Computed values

We ran r²SCAN+rVV10 on the reaction AsH3(g) + Cl* → AsH2* + HCl(g) (exchange with a surface group; the two bonds swap partners) at a surface Si atom on Cl-terminated Si(111) (cell area 1.15 nm²) (remark: its k-points omit Γ, so the gap may be too wide) and found that its lowest unoccupied level of the slab (after the step, with any gaseous product gone, relative to vacuum) is -4.65 eV.
When the reaction GeH3SiH3(g) + H* → SiH3* + GeH4(g) (exchange with a surface group; the two bonds swap partners) at a surface Ge atom next to Ge on H/Si(001)-(2×1) surface (cell area 2.36 nm²) is calculated with r²SCAN+rVV10 (remark: its k-points omit Γ, so the gap may be too wide), the lowest unoccupied level of the slab (after the step, with any gaseous product gone, relative to vacuum) is -3.38 eV.
When the etch step (*Ge)(*GeH)2GeH + HBr(g) → (*Ge)(*GeH)2GeBr + H2(g) (HBr replacing H) on H-terminated Ge(110) (one H per surface Ge atom) (cell area 1.36 nm²) is calculated with HSE06-D3(BJ)//r²SCAN+rVV10 (remark: its k-points omit Γ, so the gap may be too wide), the lowest unoccupied level of the slab (after the step, with any gaseous product gone, relative to vacuum) is -2.93 eV.
We ran HSE06-D3(BJ)//r²SCAN+rVV10 on the etch step (*O)SiF3 + CF4(g) → *OCF3 + SiF4(g) (CF4 breaking the last Si-O back bond; once the site has reacted with 2 HF) on α-cristobalite SiO2(101) with 4.9 F per nm² (1.63 nm² cell) and found that its lowest unoccupied level of the slab (after the step, with any gaseous product gone, relative to vacuum) is -1.98 eV.